Computed values

GGA-PBEsol gives a (10-10) slab of Zn2Al7 [P-31m, no. 162] (16.9 Å thick layer) a computed band gap of 0.0 eV.
N12 gives a thin (010)-oriented layer of SrAg2In5 (~12 Å thick, indexed on the ordered crystal's axes, outermost In replaced by Pb) a computed band gap of 0.0 eV.